hexagonal NbAu2 (space group P6/mmm), substitutional Ta on the Nb site (Ta_Nb), 1 in every 9 substituted / LDA (VWN) / density of states within about 0.4 eV of the Fermi level 0.378 states/eV per atom
rhombohedral Al2MoW4 (space group R-3m) / hybrid DFT (HSE06) / volume 15.6 Å³ per atom